Ca4Te3S (R3m, no. 160) / DD-r2SCANH with spin-orbit coupling / lowest direct band-to-band transition energy minus band gap in DD-r2SCANH 0.00 eV
K2Zn3Se4 (Ibam, no. 72) / DD-r2SCANH with spin-orbit coupling / lowest direct band-to-band transition energy minus band gap in DD-r2SCANH 0.05 eV
InAlN2 (Pna21) / DD-r2SCANH with spin-orbit coupling / lowest direct band-to-band transition energy minus band gap in DD-r2SCANH 0.00 eV
B3 beryllium telluride / DD-r2SCANH with spin-orbit coupling / lowest direct band-to-band transition energy minus band gap in DD-r2SCANH 1.73 eV
hexagonal La2O3 (P-3m1) / DD-r2SCANH with spin-orbit coupling / lowest direct band-to-band transition energy minus band gap in DD-r2SCANH 0.13 eV
AgCu2PS4 (Pmn2_1, no. 31) / DD-r2SCANH with spin-orbit coupling / lowest direct band-to-band transition energy minus band gap in DD-r2SCANH 0.15 eV
ZnIn2Se2S2 (P-42m) / DD-r2SCANH with spin-orbit coupling / lowest direct band-to-band transition energy minus band gap in DD-r2SCANH 0.00 eV
LiSi2N3 (Cmc2_1, no. 36) / DD-r2SCANH / lowest direct band-to-band transition energy minus band gap in DD-r2SCANH 0.51 eV